CH dissociation (CH* → C* + H*) on Ir(111) with atomic oxygen preadsorbed at 9.7 nm⁻², 1.03 nm² cell
functional: rev-vdW-DF2
remark: this method missed its lab check on clean surfaces' barriers; the layer rearranges into a higher form than its reference, and a lower one may exist; the barrier may be too high, as the path starts above the reactants' lowest state; the search may have missed a lower arrangement of the layer
forward barrier Ea,fwd, referenced to the adsorbed reactant: 1.65 eV
reverse activation energy relative to the separately adsorbed products: 0.12 eV

bond scission of adsorbed CHCHCCH(O)CH₂CH₂CCH that gives CHCHCCH(O)CH₂CH₂CC* and H* on rhodium (100)
functional: rev-vdW-DF2
remark: this method missed its lab check
forward barrier Ea,fwd, referenced to the adsorbed reactant: 0.70 eV

reaction CH₃CH(CH₃)OH* → CH₃CH(CH₂)OH* + H* on Ru(0001) precovered with 0.6 p-cymene per nm², 1.59 nm² cell, cymene: p-cymene
functional: optB88-vdW//rev-vdW-DF2
remark: the same calculation in rev-vdW-DF2 missed its lab check on clean surfaces' barriers
forward barrier Ea,fwd, referenced to the adsorbed reactant: 0.80 eV